Ti8SiC3 (space group R-3m), ε_biax = -1.2% in the (10-10) plane | PET-OMat-S (machine-learned potential) | E(ε) − E(0): 2.598 meV atom⁻¹ | mean in-plane stress σ_∥ (positive = tensile): -2.384 GPa
CuAl3P2S2 (space group P-4m2) | SCAN+rVV10 | mean atomic volume: 19.2 A^3/atom
GeTe2 (space group Pa-3) | PET-OMat-S (machine-learned potential) | compression modulus: 31 GPa
Ag2SiSe2S (space group Cmc21) | r2SCAN meta-GGA | mean atomic volume: 23.3 A^3/atom
C3H9ClSi (space group P21/m), at 2 gigapascals | TM | m_e*: 0.58 mₑ
RbMoTeO6 (space group P-31m) | r2SCAN meta-GGA | mass density: 4.407 g/cm³ | mean NN distance: 2.069 Å | a: 5.354 Å | unit-cell parameter c: 12.29 Å
strontium dioxide (space group Pnma), ε_biax = +1.5% in the (010) plane | DFT (PBEsol) | E(ε) − E(0): 2.814 meV atom⁻¹ | mean in-plane stress σ_∥ (positive = tensile): 1.839 GPa
WAg (space group Pm-3m), at 9 gigapascals | DFT-LDA | density of states N(E) averaged over approximately E_F ± 0.2 eV: 1.173 states/eV per atom | Fermi velocity averaged over the Fermi surface: 3.931 10⁵ m/s
Pb5GeO8 (space group P-1), ε_biax = -1% in the (001) plane | HSE06 hybrid DFT | computed electronic band gap: 3.34 eV
LaTiNO2 (space group I212121), ε_biax = +3% in the (001) plane | DFT (PBEsol) | computed electronic band gap: 1.38 eV
C10H2I2O2S2 (space group P21/c), at 3 gigapascals | HSE12 | computed electronic band gap: 1.32 eV
gadolinium zirconate (space group C2/m) | SevenNet-0+D3(BJ) (machine-learned potential) | mean atomic volume: 16.8 A^3/atom